{"compound": "CuAuAl2Se4", "space_group": "I-4", "method": "CAM-B3LYP", "remark": "doubtful: the cell and its end members may not have kept one structure", "mixing energy relative to CuAlSe₂ and AuAlSe₂ in the I4̄2d structure [meV atom⁻¹]": 2.425}